RPBE gives P diffusion along the coincidence interface of Ir(111) with O-terminated α-quartz SiO₂(0001) (matched at 13:4 surface cells, rotated by 13.9°, SiO2 strained by -0.4% and -0.4%) (remark: the same calculation in r2SCAN missed its lab check; an idealized interface) an energy of the substitutional P above the most stable state of P there of 1.07 eV.